DFT results

vdW-DF-cx run on D03 Fe₃Ga, no spin finished: density of states within about 0.4 eV of the Fermi energy = 2.018 states/eV per atom
PBEsol run on cubic elpasolite Rb₂KVF₆, -1.2% uniaxial strain along [111] finished: density of states within about 0.2 eV of the Fermi energy = 0.754 states/eV per atom, near-E_F spin polarization = 100 %, largest local magnetic moment (spin contribution) = 1.841 Bohr magnetons, strain energy per atom = 0.236 meV atom⁻¹, uniaxial tensile stress (negative in compression) = -0.295 GPa
LDA run on Sr₂AlNbO₆ (P4/mmm), +1.6% biaxial strain in the (001) plane finished: volume per atom = 11.9 A^3/atom
PBE run on Co4GeSi3 (R3), +1.5% biaxial strain in the (0001) plane, other dimensions held finished: strain energy per atom = 6.947 meV atom⁻¹, average in-plane stress (tensile positive) = 6.462 GPa
PBEsol run on ordered CoGe₀.₅Si₀.₅ (P2₁), +1.5% shear strain between [010] and [001] finished: strain energy per atom = 0.875 meV atom⁻¹, shear stress = 1.668 GPa
PBEsol run on NaMn₇O₇F (P3m1), -0.8% uniaxial strain along [0001] (remark: not the ground state) finished: largest local magnetic moment (spin contribution) = 4.456 Bohr magnetons
optB88-vdW run on MoSeTe (P6₃mc) finished: volume per atom = 24.3 A^3/atom
LAK run on LiMnPO₄ (P-42c) finished: largest local magnetic moment (spin contribution) = 4.498 Bohr magnetons; vs expt.: LiMnPO4 (olivine, Pnma): ordered moment 5.2 μB (for Mn, neutron diffraction)
PBE run on hafnon (HfSiO₄), +1.2% uniaxial strain along [100] finished: hole conductivity effective mass (directional harmonic mean) = 2.347 mₑ, strain energy per atom = 1.664 meV atom⁻¹, uniaxial tensile stress (negative in compression) = 3.981 GPa
PBEsol run on SrTi₂B₂O₇ (R32) finished: lattice constant a = 5.101 Å, c = 24.96 Å, density ρ = 2.808 g/cm3, mean NN distance = 1.585 Å, distance from titanium to the closest atom in its first coordination shell = 1.812 Å, maximum distance from Ti to its first-shell neighbors = 1.946 Å
LDA run on Sn₄ZnSe₅ (I4/mmm) finished: density of states within about 0.2 eV of the Fermi energy = 0.100 states/eV per atom
LDA run on TlCaCl₃ (Pm-3m) finished: volume per atom = 27.8 A^3/atom
LDA run on spinel CuCo₂O₄, +1.6% biaxial strain in the (001) plane finished: total magnetic moment per atom = 0.13 μB per atom
PBEsol run on Mo₄InSe₈ (F-43m), -1.5% uniaxial strain along [110] (remark: doubtful: the cells may differ in a second way, such as a distortion that only some of them made, so their differences needn't come from the stated change) finished: largest local magnetic moment (spin contribution) = 0.188 Bohr magnetons, strain energy per atom = -1.707 meV atom⁻¹, uniaxial tensile stress (negative in compression) = -0.679 GPa
PBE run on InGa2AlO6 (Cm) finished: distance from aluminum to the closest atom in its first coordination shell = 1.839 Å, maximum distance from Al to its first-shell neighbors = 1.849 Å
PBEsol run on Ba₃ZrHf₂O₉ (P4/mmm) finished: volume per atom = 14.4 A^3/atom